With r2SCAN+rVV10, we obtain for the (110) surface of triclinic C12H12F4O8Zn (P-1) (H termination above H3O3, from the bulk band edges) an ionization potential of 6.23 eV.
Calculations on the (11-22) surface of trigonal SrPdWO6 (P312) (half a layer of O termination above O, half a layer of O and SrPdW, from the bulk band edges) with HSE06 hybrid DFT yield an ionization potential of 8.07 eV.
With HSE06 hybrid DFT, we obtain for the (100) surface of sulvanite-type Cu3TaS4 (half a layer of Cu termination above 2 S, from the bulk band edges) an ionization potential of 5.26 eV.
With r2SCAN meta-GGA, we obtain for the (01-12) surface of rhombohedral Bi6O8S (R-3) (BiO termination above O, from the bulk band edges) an ionization potential of 4.82 eV.
With HSE06 hybrid DFT, we obtain for the (010) surface of monoclinic BaSn2O3 (C2/c) (2 Sn termination above 2 O, from the bulk band edges) an ionization potential of 3.91 eV.
Calculations on the (130) surface of LaSi2P6 (Cmc21) (ending in P (out of LaSiP2) over P, 3 P, LaSiP (out of LaSiP2) and LaSiP, from the bulk band edges) with HSE06 hybrid DFT yield an ionization potential of 5.27 eV.
With HSE06 hybrid DFT, we obtain for the (11-2) surface of monoclinic ThTe2I2 (C2/m) (TeI termination above Th, from the bulk band edges) an ionization potential of 5.71 eV.
Calculations on the (001) surface of orthorhombic Ba4Ru3O10 (Cmce) (half a layer of O termination above RuO2, from the bulk band edges) with r2SCAN meta-GGA yield an ionization potential of 4.30 eV.